Calculated properties

the reaction Ru(tmm)(CO)3* → Ru(tmm)(CO)2* + CO* on Ru(10-15) precovered with 8.9 NH per nm² (1.69 nm² cell, tmm: trimethylenemethane) was studied in RPBE//rev-vdW-DF2 (remark: the reactant is unbound in this method, so this means little), where its activation barrier from the adsorbed reactant equals 0.21 eV.

the reaction Ti(CH3)2(Cp)* → Ti(CH3)(Cp)* + CH3* on Si/Ti-terminated Ti5Si3(0001) was studied in RPBE//rev-vdW-DF2 (remark: the program warned about an electronic state; the barrier may be far too high, as the path may not begin at the reactant's lowest pose), where its activation barrier from the adsorbed reactant equals 0.49 eV.

Within RPBE//rev-vdW-DF2, cyclo[CH(SiI2)CHCHCHCH]* → (Cp)* + SiI2* on the Ni/Si-terminated NiSi(010) surface (axes b < a < c) (remark: a bond is so stretched that an adsorbate may be little more than its pieces; the barrier may be far too high, as the path may not begin at the reactant's lowest pose) is found to have an activation barrier from the adsorbed reactant of 0.88 eV.

H abstraction from the hfac ligand, Rh(hfac)(CO)2* → Rh(CF3C(O)CC(CF3)O)(CO)2* + H*, on NH-covered Rh(111) (5.7 nm⁻²) (1.57 nm² cell, hfac: hexafluoroacetylacetonate) was studied in optB88-vdW//rev-vdW-DF2 (remark: the same calculation in rev-vdW-DF2 missed its lab check on clean surfaces' barriers; the barrier may be too high, as the path starts above the reactants' lowest state), where its activation barrier from the adsorbed reactant equals 2.30 eV, its energy of the transition state relative to the gas-phase reactant equals -0.63 eV and its energy of the transition state less that on the clean surface, both relative to the gas equals 1.29 eV.

the reaction Ni(CH2CHCH2)(Cp)* → Ni(CH2CHCH2)* + (Cp)* on Si-terminated NiSi2(111) precovered with 2.6 N(CH3)2 per nm² (slab area 1.15 × 10⁻¹⁴ cm² per cell) was studied in optB88-vdW//rev-vdW-DF2 (remark: the same calculation in rev-vdW-DF2 missed its lab check on clean surfaces' barriers), where its activation barrier from the adsorbed reactant equals 0.57 eV and its energy of the transition state relative to the gas-phase reactant equals -0.92 eV.

(CH3)2NNH2* → CH3N(CH2)NH2* + H* on Ir(111) with 2.5 Me-amd per nm² (1.61 nm² cell, Me-amd: N,N'-dimethylacetamidinate) was studied in RPBE//rev-vdW-DF2 (remark: the reactant is unbound in this method, so this means little), where its activation barrier from the adsorbed reactant equals 0.96 eV.

Within RPBE//rev-vdW-DF2, loss of one H atom from adsorbed CH3C(CH3)NH to the surface, forming CH3C(CH3)N* and H*, on Al-terminated NiAl(100) is found to have an activation barrier from the adsorbed reactant of 1.30 eV and an energy of the transition state relative to the gas-phase reactant of -0.14 eV.

the reaction Al(CH3)3* → Al(CH3)2* + CH3* on Al-terminated RuAl(100) precovered with 5.6 Cl per nm² (1.07 nm² cell) was studied in optB88-vdW//rev-vdW-DF2 (remark: the same calculation in rev-vdW-DF2 missed its lab check on clean surfaces' barriers; the search may have missed a lower arrangement of the layer), where its activation barrier from the adsorbed reactant equals 0.52 eV, its reverse activation barrier from the separately adsorbed products equals 0.73 eV, its energy of the transition state relative to the gas-phase reactant equals -1.23 eV and its energy of the transition state less that on the clean surface, both relative to the gas equals -0.66 eV.

Si2H6* dissociation into SiH3SiH2* + H* on the Mo(110) surface at an acac coverage of 2.3 nm⁻² (1.75 nm² cell, acac: acetylacetonate) was studied in optB88-vdW//rev-vdW-DF2 (remark: the same calculation in rev-vdW-DF2 missed its lab check on clean surfaces' barriers; it may split as it lands; the layer has a lower arrangement that the search missed; further bonds break past the saddle), where its activation barrier from the adsorbed reactant equals 0.03 eV.

Within rev-vdW-DF2, the reaction CuCl* → Cu* + Cl* on Al-terminated θ-CuAl2(001) precovered with 19.2 H per nm² (slab area 1.46 × 10⁻¹⁴ cm² per cell) (remark: this method missed its lab check on clean surfaces' barriers; the barrier may be too high, as the path starts above the reactants' lowest state; the saddle has no imaginary mode on a rigid slab; the surface itself rearranges; the layer rearranges into a higher form than its reference, and a lower one may exist; the saddle is mainly another motion than the bond's breaking) is found to have an activation barrier from the adsorbed reactant of 0.68 eV and an energy of the transition state relative to the gas-phase reactant of -2.98 eV.

Within optB88-vdW//rev-vdW-DF2, dissociation of adsorbed SiH3N(CH3)2 into adsorbed SiH2N(CH3)2 and adsorbed H on Ni-terminated δ-Ni2Si(100), axes ordered b < a < c, at a CO precoverage of 5.7 nm⁻² (slab area 1.05 × 10⁻¹⁴ cm² per cell) (remark: the same calculation in rev-vdW-DF2 missed its lab check on clean surfaces' barriers; the layer rearranges into a higher form than its reference, and a lower one may exist; an adsorbed state may be short-lived; it may split as it lands) is found to have an activation barrier from the adsorbed reactant of 0.05 eV.

the reaction Cu(P(CH3)3)(Cp)* → Cu(cyclo[CCHCHCHCH])(P(CH3)3)* + H* on Al/Cu-terminated η2-CuAl(001) (axes b < c < a) was studied in RPBE//rev-vdW-DF2, where its activation barrier from the adsorbed reactant equals 1.03 eV and its energy of the transition state relative to the gas-phase reactant equals 0.66 eV.

Hf(CH3)(ads) → Hf(CH2)(ads) + H(ads) on HfN(100) with mixed Hf/N termination was studied in r²SCAN+rVV10//rev-vdW-DF2 (remark: the same calculation in rev-vdW-DF2 missed its lab check; the barrier may be too low, as DFT didn't follow the whole path), where its activation barrier from the adsorbed reactant equals 0.60 eV.

PtO(CH2CHCH2)(ads) → PtO(ads) + CH2CHCH2(ads) on Pt(111) was studied in r²SCAN+rVV10//rev-vdW-DF2 (remark: the same calculation in rev-vdW-DF2 missed its lab check; DFT didn't follow the whole path), where its activation barrier from the adsorbed reactant equals 0.53 eV.

SiH2Cl2* → SiH2Cl* + Cl* on the Si-terminated CoSi2(111) surface with 1.8 PF3/nm² preadsorbed (slab area 1.12 × 10⁻¹⁴ cm² per cell) was studied in RPBE//rev-vdW-DF2 (remark: the reactant is unbound in this method, so this means little), where its activation barrier from the adsorbed reactant equals 0.94 eV.

Within RPBE//rev-vdW-DF2, bond cleavage in SiH2I2* giving SiHI2* + H* on Si-terminated C54-TiSi2(111) after preadsorption of 8.8 Br atoms nm⁻² (slab area 1.36 × 10⁻¹⁴ cm² per cell) (remark: the surface itself rearranges; the layer rearranges into a lower form than its reference; the layer has a lower arrangement that the search missed; the barrier may be too high, as the path starts above the reactants' lowest state; counts from the reactant's rearranged layer; the top may be too high, as its layer is in a higher form than the reactant's; the search may have missed a lower arrangement of the layer; may include a further rebuilding of the surface; the layer is metastable; the reactant is unbound in this method, so this means little) is found to have an activation barrier from the adsorbed reactant of 2.79 eV.

the reaction Zr(C2H5)Br3* → Zr(C2H4)Br3* + H* on Al-terminated D023-ZrAl3(110) was studied in rev-vdW-DF2 (remark: this method missed its lab check; the barrier may be too low, as DFT didn't follow the whole path), where its activation barrier from the adsorbed reactant equals 0.71 eV.

Within RPBE//rev-vdW-DF2, the reaction Ti(N(CH3)2)2Cl2* → Ti(N(CH3)2)Cl2* + N(CH3)2* on Al-terminated γ-TiAl(110) precovered with 6.6 H per nm² (slab area 1.37 × 10⁻¹⁴ cm² per cell) (remark: the layer rearranges into a lower form than its reference; counts from the reactant's rearranged layer) is found to have an activation barrier from the adsorbed reactant of 0.70 eV.

the surface reaction SiH3CH3_ad → SiH2CH3_ad + H_ad on Si-terminated Mo3Si(110) in the presence of 7.4 coadsorbed Br per nm² (slab area 1.35 × 10⁻¹⁴ cm² per cell) was studied in r²SCAN+rVV10//rev-vdW-DF2 (remark: the same calculation in rev-vdW-DF2 missed its lab check on clean surfaces' barriers; the layer rearranges into a higher form than its reference, and a lower one may exist), where its activation barrier from the adsorbed reactant equals 0.92 eV, its reverse activation barrier from the separately adsorbed products equals 0.74 eV and its energy of the transition state relative to the gas-phase reactant equals 0.68 eV.

HCl* dissociation to Cl* and H* on the Ni(111) surface was studied in r²SCAN+rVV10//rev-vdW-DF2 (remark: the same calculation in rev-vdW-DF2 missed its lab check; the path may rise further; only an estimate, as no saddle converged), where its activation barrier from the adsorbed reactant equals 0.11 eV and its energy of the transition state relative to the gas-phase reactant equals -0.22 eV.

the reaction Zr(MeCp)2(CH3)* → Zr(MeCp)(CH3)* + (MeCp)* on Si-terminated ZrSi2(021) (axes c < a < b) was studied in rev-vdW-DF2 (remark: this method missed its lab check; DFT didn't follow the whole path; further bonds break past the saddle), where its activation barrier from the adsorbed reactant equals 0.94 eV.

Within optB88-vdW//rev-vdW-DF2, the reaction AlH(CH3)Cl* → AlHCl* + CH3* on Al-terminated Ni2Al3(10-11) (remark: the same calculation in rev-vdW-DF2 missed its lab check) is found to have an activation barrier from the adsorbed reactant of 0.86 eV and an energy of the transition state relative to the gas-phase reactant of -1.49 eV.

Within RPBE//rev-vdW-DF2, SiBr2N(CH3)2* dissociation into SiBrN(CH3)2* + Br* on ScSi(010) (Sc/Si termination, c < a < b setting) (remark: a reactant or product has no intact minimum; further bonds break past the saddle) is found to have an activation barrier from the adsorbed reactant of 0.15 eV.

AlI3* dissociation to AlI2* and I* on the Al/Rh-terminated RhAl(110) surface at a preadsorbed Al coverage of 15.8 nm⁻² (slab area 1.01 × 10⁻¹⁴ cm² per cell) was studied in r²SCAN+rVV10//rev-vdW-DF2 (remark: the same calculation in rev-vdW-DF2 missed its lab check on clean surfaces' barriers; the surface itself rearranges), where its activation barrier from the adsorbed reactant equals 0.03 eV and its energy of the transition state relative to the gas-phase reactant equals -1.99 eV.

Within rev-vdW-DF2, SiHBr3* dissociation to SiBr3* + H* over Si-terminated HfSi(210) (lattice constants b < c < a) (remark: this method missed its lab check; it probably has a faster way to split) is found to have an activation barrier from the adsorbed reactant of 0.00 eV and an energy of the transition state relative to the gas-phase reactant of -2.06 eV.

the decomposition of SiFN(CH3)2* into SiN(CH3)2* and F* over the Mo/Si-terminated (110) facet of MoSi2 in its tetragonal phase was studied in RPBE//rev-vdW-DF2, where its activation barrier from the adsorbed reactant equals 0.94 eV.

Within rev-vdW-DF2, the reaction WO(C6H6)* → WO* + C6H6* on W(110) (remark: this method missed its lab check; an adsorbate's ring lies on the surface, and has nearly left its metal) is found to have an activation barrier from the adsorbed reactant of 0.91 eV.